{"compound": "diamond cubic Si", "space_group": "Fd-3m", "system": "Ag on Si's site, net spin 2 μB at charge +1 and 1 μB at charge 0", "method": "DD-r2SCAN", "remark": "the spin is unsure; such barriers missed their lab check, and real ones can be far lower", "nonradiative electron capture barrier in the Marcus approximation, charge state +1 before capture [eV]": 2.22, "hole capture barrier from Marcus theory (initial charge state 0) [eV]": 0.11}
{"compound": "wurtzite GaN", "space_group": "P63mc", "system": "interstitial Ni, net spin 1 μB at charge +1 and 0 μB at charge 0", "method": "DD-r2SCAN", "remark": "such barriers missed their lab check, and real ones can be far lower", "nonradiative electron capture barrier in the Marcus approximation, charge state +1 before capture [eV]": 0.01, "hole capture barrier from Marcus theory (initial charge state 0) [eV]": 0.96}
{"compound": "monoclinic hafnium oxide", "space_group": "P21/c", "system": "Tc-for-Hf substitution, total spin moment of 0 μB in the -3 charge state and 1 μB in the -4 charge state, with a metastable structure in the -3 charge state", "method": "HSE06", "remark": "one charge is never the lowest (negative U); a lower electronic state was found; the host also self-traps holes; such barriers missed their lab check, and real ones can be far lower", "hole capture barrier from Marcus theory (initial charge state -4) [eV]": 2.07}
{"compound": "alpha-quartz SiO2", "space_group": "P3221", "system": "Pd_Si, net spin 1 μB at charge -1 and 0 μB at charge -2, in a metastable form at charge -2", "method": "HISS", "remark": "a lower electronic state was found; other motions may carry the capture; one vibration describes it poorly; a lower state was found; such barriers missed their lab check, and real ones can be far lower", "nonradiative electron capture barrier in the Marcus approximation, charge state -1 before capture [eV]": 0.69}
{"compound": "4H-SiC", "space_group": "P63mc", "system": "interstitial Rh, net spin 2 μB at charge +1 and 1 μB at charge 0, in a metastable form at charge +1", "method": "r2SCAN", "remark": "a lower electronic state was found; other motions may carry the capture; the carrier changes its orbital on the way; such barriers missed their lab check, and real ones can be far lower", "nonradiative electron capture barrier in the Marcus approximation, charge state +1 before capture [eV]": 1.41}